Simulation summary

anatase (titania), vanadium incorporated on the titanium sublattice, charge +2, spin 1/2, about C1 symmetry, nucleus: Ti with 6 O at 1.84 to 2.07 Å, 2.07 Å from the atom with the most spin by HSE06 (remark: not checked against measurements; a lower, rearranged state exists) -> ⁴⁷Ti quadrupolar coupling constant 21.1 MHz, asymmetry parameter η 0.14
monoclinic zirconium oxide (P2₁/c, monoclinic), complex formed by germanium incorporated on the zirconium sublattice and titanium incorporated on the zirconium sublattice (Ge_Zr–Ti_Zr), charge +1, spin 1/2, about C1 symmetry, nucleus: Ti with 7 O at 1.84 to 2.44 Å, part of the defect, 2.02 Å from the atom with the most spin by DD-PBE0 on HSE06 geometries (remark: not checked against measurements; a lower, rearranged state exists; the sign means little, as η is near 1) -> ⁴⁷Ti quadrupolar coupling constant 25.2 MHz
4H-carborundum, complex formed by beryllium incorporated on the silicon sublattice and titanium incorporated on the silicon sublattice (Be_Si–Ti_Si), 4H polytype, charge 0, spin 1, on the hexagonal site of Si and the quasi-cubic site of Si, about Cs symmetry, nucleus: Ti with 4 C at 1.99 to 2.06 Å, part of the defect, 4.33 Å from the atom with the most spin by HSE06 (remark: not checked against measurements) -> ⁴⁷Ti quadrupolar coupling constant 14.8 MHz, asymmetry parameter η 0.62
monoclinic hafnium dioxide, complex formed by tin incorporated on the hafnium sublattice and titanium incorporated on the hafnium sublattice (Sn_Hf–Ti_Hf), charge +1, spin 1/2, about C1 symmetry, nucleus: Ti with 7 O at 1.89 to 2.24 Å, part of the defect, 2.06 Å from the atom with the most spin by HSE06 (remark: not checked against measurements) -> ⁴⁷Ti quadrupolar coupling constant 10.2 MHz, asymmetry parameter η 0.34